Compound & Symmetry & Method & Result \\
\hline
tetragonal Ga2Ir5Hf & I4/mmm & DFT-r2SCAN & shear modulus 141 GPa; Young's modulus 361 GPa \\
hexagonal Ni6Si2B & P-62m & DFT-r2SCAN & density 7.73 g/cm³; energy above competing phases -16 meV/atom; cohesive energy 5.29 eV/atom; states at Fermi level 0.41 per eV per atom \\